TlGd4Al3Ta2O16 (Pc); DFT-HSE06; calculated least direct gap: 4.61 eV
Ge11O16 (P1); DFT-r2SCAN; calculated least direct gap: 1.34 eV